First-principles data

According to r²SCAN, MgSn₂Sb₂ (No. 166) has an E_f of -0.1 eV per atom.
According to GGA-PBEsol, YCoIn₅ (No. 123) has an E_f of -0.3 eV per atom.
At the r²SCAN level, Ba2Ir2Al7Cd (P2/m) shows a unit-cell edge length a of 7.915 Å, a unit cell dimension b of 4.139 Å, a c lattice constant of 8.223 Å, a ρ of 5.936 g/cm³, a mean nearest-neighbor separation of 2.687 Å and an interaxial angle β in the conventional cell of 94.12 deg.
According to r²SCAN, InGaAlSb3 (Cm) (+1.5% uniaxial strain along [001]) has a mean atomic volume of 31 A^3/atom.
According to TM, BeSnGe2P4 (I-4) (remark: doubtful: it relaxed to a cell whose proportions differ from the given one's by over 8%) has an electronic density of states near the Fermi level (within about 0.2 eV) of 0.347 states/eV per atom.
According to PET-OMat-S (machine-learned potential), MnCo4Ga3 (Pmmm) (+1.6% biaxial strain in the (100) plane) has a mean atomic volume of 12 A^3/atom.
According to MACE-MPA-0 (machine-learned potential), CsAgRuCl₆ (No. 149) has an elastic stiffness coefficient c44 of 5.20 GPa, a Poisson's ratio (Voigt–Reuss–Hill average) of 0.352, a polycrystalline longitudinal sound velocity of 2.418 km/s, a polycrystalline transverse sound velocity of 1.155 km/s and a Debye temperature derived from elastic moduli of 118.7 K.
At the vdW-DF3-opt1 level, TeAsI (No. 156) shows a calculated E_g^dir of 1.067 eV.
According to r²SCAN, Ag6Au2In (Immm) has a mean atomic volume of 18 A^3/atom.
At the PBEsol0 level, CaZnSe₂ (No. 122) shows a mean atomic volume of 25 A^3/atom.
According to PET-OMAD-S (machine-learned potential), Ti₂NbCo₈Al (No. 69) (+2% biaxial strain in the (001) plane) has a mean atomic volume of 12 A^3/atom.
At the GGA-PBEsol level, CrSe (chromium(II) selenide) (No. 63) shows an E_f of -0.2 eV per atom.
At the HSE06+D3 level, AsTe₂ (No. 12) shows an average distance from the Te site to its first coordination shell of 2.677 Å.
According to GGA-PBEsol, CuInSe₂ (copper indium diselenide) (No. 12) (P2/m order with 50% unlike pairs) has an electronic density of states near the Fermi level (within about 0.4 eV) of 0.439 states/eV per atom and an energy difference ΔE with respect to the R3̄m ordered configuration of 0.000 meV per atom.
At the r2SCAN+rVV10 level, Cs2InCrCl6 (Fm-3m) (remark: not the ground state; doubtful: it includes the strain energy of another functional's geometry) shows an E_f of -1.8 eV per atom.
At the LDA level, CS₂ (carbon disulfide) (No. 136) (at 1.5 GPa) shows a calculated E_g^dir of 2.228 eV.